Calculated properties

* Rh (space group Fm-3m), cleavage through a sheet of Fe on Rh sites in the (111) plane, 4.0 Fe per nm² or 1 per 4 primitive cells of the plane, neutral cell, cut between atomic planes 2.19 Å apart: r²SCAN+rVV10 on r²SCAN geometries (remark: the same calculation in r2SCAN missed its lab check; r2SCAN probably overstates the clean faces' magnetism) change in relaxed ideal work of fracture per Fe atom (energy at the new surface minus that in the bulk, negative if embrittling) -0.04 eV, relative change in relaxed W_sep vs. the pure crystal -0.5 %